First-principles data

We ran r2SCAN+rVV10 on aminated monoclinic HfO2(001), with 3.8 bridging NH2 and 3.8 bridging OH per nm², after adsorbing 0.9 HF per nm² (1.05 nm² cell) (remark: a rebuilt layer, which a real surface needn't reach; from a provisional projection; the starting surface has a lower form) and found that its mean ICOHP of the intact back bonds to N, O before the modification (surface Hf bonded to 1 F of the added atoms) is -4.70 eV and its mean ICOHP of the intact back bonds to N, O after the modification (surface Hf bonded to 1 F of the added atoms) is -4.48 eV.